First-principles data

Crystal  System  Method  Remark  Result
AlMe3 adsorbed on α-quartz SiO2(10-10) with 7.6 vicinal silanols per nm²  intact molecule, surface coverage 0.76 nm^-2  rev-vdW-DF2//r²SCAN+rVV10  the same calculation in r2SCAN+rVV10 missed its lab check; counts from the monomer, though the vapour can be largely dimers  adsorption energy (negative if bound) -0.94 eV
CO on the hydroxylated (-111) facet of monoclinic-phase HfO2 bearing both terminal (2.3 nm⁻²) and bridging (2.3 nm⁻²) OH  intact molecule, surface coverage 0.76 nm^-2  r²SCAN+rVV10  not checked against measurements  adsorption energy (negative if bound) -0.63 eV
TaBr3 on Al-terminated Al3Ta(110)  -  optB88-vdW//rev-vdW-DF2  the same calculation in rev-vdW-DF2 missed its lab check  adsorption energy (negative if bound) -4.16 eV; formation energy (against Ta(s), HBr(g) and H2(g)) -4.30 eV
VOCl3 adsorbed on hydroxylated α-Al2O3(0001), with 15.3 bridging OH per nm²  coverage 0.73 per nm², intact  r²SCAN+rVV10  not checked against measurements  adsorption energy (negative if bound) -0.52 eV
SiCl3I on Si-terminated NiSi2(111)  -  optB88-vdW//rev-vdW-DF2  the same calculation in rev-vdW-DF2 missed its lab check  adsorption energy (negative if bound) -0.62 eV; formation energy (against HCl(g), SiH4(g), HI(g) and H2(g)) -3.71 eV
SiH3(NiPr2) on Ru(0001)-(1×1)-H with H in fcc hollow sites  intact molecule, surface coverage 0.99 nm^-2  r²SCAN+rVV10  not checked against measurements  adsorption energy (negative if bound) -0.65 eV
MeCpH adsorbed on Rh(211)  MeCpH: 1-methylcyclopentadiene  rev-vdW-DF2  this method missed its lab check  adsorption energy (negative if bound) -2.88 eV; formation energy (against CH4(g) and H2(g)) 3.59 eV
SiH2F2 adsorbed on Si-terminated CoSi2(111)  -  r²SCAN+rVV10//rev-vdW-DF2  the same calculation in rev-vdW-DF2 missed its lab check  adsorption energy (negative if bound) -0.24 eV; formation energy (against HF(g), SiH4(g) and H2(g)) -2.84 eV
MoCl5 on the Si(100)-(2×1):Cl surface, one Cl on every dimer atom  intact molecule, surface coverage 0.85 nm^-2  ωB97M-V//r²SCAN+rVV10  not checked against measurements  adsorption energy (negative if bound) -0.45 eV
atomic chlorine adsorbed on the Si-terminated (112) surface of tetragonal MoSi2 with 16.9 preadsorbed silicon atoms per nm²  slab area 1.24 × 10⁻¹⁴ cm² per cell  rev-vdW-DF2  this method missed its lab check on clean surfaces; the surface itself rearranges; the layer rearranges into a lower form than its reference; the layer has a lower arrangement that the search missed  adsorption energy (negative if bound) -3.87 eV; change in adsorption energy from the clean surface (positive if weaker) -0.10 eV
SiH4 adsorbed on Si-terminated C54-TiSi2(111) precovered with 3.7 N(CH3)2 per nm²  1.36 nm² cell  RPBE//rev-vdW-DF2  the same calculation in rev-vdW-DF2 missed its lab check on clean surfaces; an adsorbed state may be short-lived; it may split as it lands  adsorption energy (negative if bound) 0.15 eV
SiMe3(NMe2) adsorbed on diamond(100)-(2×1), with one H on each dimer atom  intact molecule, surface coverage 0.99 nm^-2  RPBE-D3//r²SCAN+rVV10  not checked against measurements  adsorption energy (negative if bound) -0.51 eV
AlHMe2 adsorbed on bare NiAl(110)  intact molecule, surface coverage 1.08 nm^-2  rev-vdW-DF2  the same calculation in r2SCAN+rVV10 missed its lab check; partly dissociated, with a bond stretched by over 18%; counts from the monomer, though the vapour can be largely dimers  adsorption energy (negative if bound) -1.78 eV
clean β-Si3N4(10-10) with an adsorbed H atom  surface concentration 0.76E14 cm-2  HSE06-D3//r²SCAN+rVV10  not checked against measurements  adsorption energy (negative if bound) -3.43 eV; adsorption energy (against half a free H2 molecule) -1.17 eV
SiCl3OC(CH3)(CHC(CH3)(O)) adsorbed on Si-terminated IrSi(011) (axes b < a < c)  -  rev-vdW-DF2  this method missed its lab check; a lower, chelated state may have been missed  adsorption energy (negative if bound) -2.17 eV; formation energy (against CH4(g), H2O(g), SiH4(g), HCl(g) and H2(g)) 0.34 eV
MoO2Cl2 adsorbed on the Mo(111) surface  -  optB88-vdW//rev-vdW-DF2  the same calculation in rev-vdW-DF2 missed its lab check; some starts fell apart, so it may be short-lived  adsorption energy (negative if bound) -6.05 eV; formation energy (against Mo(s), HCl(g), H2O(g) and H2(g)) -6.89 eV